First-principles data

| Crystal | Symmetry | System | Method | Mean distance from Ca to its 6 nearest neighbours [Å] | Mean distance from Sr to its 6 nearest neighbours [Å] |
|---|---|---|---|---|---|
| monoclinic Sr₃Ca₃SeTeS₄ | C2 | SL with (m, n) = (2, 2) | HSE06 | 2.970 | 3.066 |